Computed values

PW6B95-D3(BJ)//ωB97X-D3(BJ) gives the gas-phase abstraction Ru(MeCp)2 + NH2 → Ru(cyclo[C(CH2)CHCHCHCH])(MeCp) + NH3 (remark: the same calculation in ωB97M-V missed its lab check on transition metals' reaction enthalpies) a ΔrH(298 K) of -62.5 kJ mol⁻¹.

ωB97M-V//ωB97X-D3(BJ) (ωB97X-V for some structures) gives the gas-phase reaction of RuCl4 with CH3CH2I giving the oxidative-addition product Ru(C2H5)Cl4I (remark: this method missed its lab check on transition metals' reaction enthalpies; a ground state's spin is unsure; spin-contaminated; a species has a lower, rearranged form; a species is a high-lying triplet, not what would really form) a ΔrH(298 K) of 79.7 kJ mol⁻¹, a reaction free energy ΔG at 100 °C and 1 bar of 135.4 kJ mol⁻¹, a reaction free energy ΔG at 200 °C and 1 bar of 151.1 kJ mol⁻¹, a reaction free energy ΔG at 300 °C and 1 bar of 166.7 kJ mol⁻¹ and a reaction free energy ΔG at 400 °C and 1 bar of 182.1 kJ mol⁻¹.

PBE0-D3(BJ)//ωB97X-D3(BJ) gives the gas-phase protolysis Mo(CH2CHCH2)Cp(CO)2 + HBr → MoCpBr(CO)2 + CH3CHCH2 (remark: the same calculation in ωB97M-V missed its lab check on transition metals' reaction enthalpies) a ΔrH(298 K) of 10.8 kJ mol⁻¹.

r2SCAN-D4//ωB97X-D3(BJ) predicts that the gas-phase abstraction Si(CH3)3(N(CH3)2) + Cl → Si(CH2)(CH3)2(N(CH3)2) + HCl has a ΔrH(298 K) of -24.8 kJ mol⁻¹.

PBE0-D3(BJ)//ωB97X-D3(BJ) gives the gas-phase formation of SiCl3SiF3 and HF from SiF4 and SiHCl3 by silylation (remark: not checked against measurements) a ΔrH(298 K) of 149.8 kJ mol⁻¹.

PBE0-D3(BJ)//ωB97X-D3(BJ) predicts that the vapor-phase ligand metathesis of RuOF4 with TiCl4 giving RuOClF3 and TiCl3F (remark: not checked against measurements) has a ΔrH(298 K) of -63.5 kJ mol⁻¹.

CCSD(T)//ωB97X-D3(BJ) predicts that PtHF5 + H2 → PtH2F4 + HF (gas-phase protonolysis) (remark: the same calculation in ωB97M-V missed its lab check on transition metals' reaction enthalpies; a large T1 diagnostic; a species has a lower, rearranged form; strong spin-orbit coupling is left out) has a ΔrH(298 K) of -521.8 kJ mol⁻¹.

ωB97M-V//ωB97X-D3(BJ) gives the gas-phase insertion pathway from SiH2Cl2 + SiHCl to SiH2ClSiHCl2 a ΔrH(298 K) of -171.7 kJ mol⁻¹, a reaction free energy ΔG at 100 °C and 1 bar of -113.3 kJ mol⁻¹, a reaction free energy ΔG at 200 °C and 1 bar of -97.0 kJ mol⁻¹, a reaction free energy ΔG at 300 °C and 1 bar of -80.8 kJ mol⁻¹ and a reaction free energy ΔG at 400 °C and 1 bar of -64.7 kJ mol⁻¹.

ωB97M-V//ωB97X-D3(BJ) gives the vapor-phase ligand metathesis of RhF6 with SiCl4 giving RhClF5 and SiCl3F (remark: not checked against measurements) a ΔrH(298 K) of -104.7 kJ mol⁻¹, a reaction free energy ΔG at 100 °C and 1 bar of -119.3 kJ mol⁻¹, a reaction free energy ΔG at 200 °C and 1 bar of -123.1 kJ mol⁻¹, a reaction free energy ΔG at 300 °C and 1 bar of -126.9 kJ mol⁻¹ and a reaction free energy ΔG at 400 °C and 1 bar of -130.6 kJ mol⁻¹.

r2SCAN-D4//ωB97X-D3(BJ) gives the gas-phase protolysis InCp + PH3 → In(PH2) + CpH a ΔrH(298 K) of 108.1 kJ mol⁻¹.

ωB97M-V//ωB97X-D3(BJ) predicts that the gas-phase reaction of RhCl3 with HF giving the oxidative-addition product RhHCl3F (remark: this method missed its lab check on transition metals' reaction enthalpies; a ground state's spin is unsure; a species has a lower, rearranged form) has a ΔrH(298 K) of 149.4 kJ mol⁻¹, a reaction free energy ΔG at 100 °C and 1 bar of 195.3 kJ mol⁻¹, a reaction free energy ΔG at 200 °C and 1 bar of 207.3 kJ mol⁻¹, a reaction free energy ΔG at 300 °C and 1 bar of 219.0 kJ mol⁻¹ and a reaction free energy ΔG at 400 °C and 1 bar of 230.6 kJ mol⁻¹.

PW6B95-D3(BJ)//ωB97X-D3(BJ) gives SiHF2N(CH3)2 + HF → SiF3N(CH3)2 + H2 (gas-phase protonolysis) a ΔrH(298 K) of -142.4 kJ mol⁻¹.